First-principles data

Crystal  Symmetry  System  Method  Remark  Result
Al3ZnP2  C2/m  -  DFT-PBEsol  -  mass per unit volume 3.516 g/cm3; average distance from each atom to its closest neighbor 2.511 Å; a-axis lattice constant 22.42 Å; cell length b 3.249 Å; length of lattice vector c 5.575 Å; interaxial angle β in the conventional cell 104.3 deg
Cd2Zn4S2TeSe3  C2  same cell size and shape as Mg2Zn4S2TeSe3  DFT-r2SCAN  -  lowest optical phonon frequency at Γ (imaginary shown as negative) 50.08 cm^-1; mean electronic dielectric constant ε_∞ 6.383; n_∞ (orientational average) 2.526
Cd3Hg2Se5  I-4m2  +2% uniaxial strain along [100], other dimensions held  DFT-PBEsol  -  lowest optical phonon frequency at Γ (imaginary shown as negative) 22.45 cm^-1
LiGeF3  R3m  -  MS1  -  formation enthalpy -2.41 eV per atom
Hf2S3Se  Pm  -  rVV10  without LO-TO splitting  highest Γ-point phonon frequency 311 cm^-1
Sn2S3Te  P-3m1  (0001)-plane biaxial strain: +0.5%  r2SCAN+rVV10+SOC  -  mean atomic volume 25.9 Å^3/atom
Mn2CoGe  F-43m  (001)-plane biaxial strain: -3%  HISS  -  calculated bandgap energy 0.00 eV
HfTaGaC  P-3m1  -  MACE-MPA-0 (machine-learned potential)  -  lowest optical phonon frequency at Γ (imaginary shown as negative) 54.20 cm^-1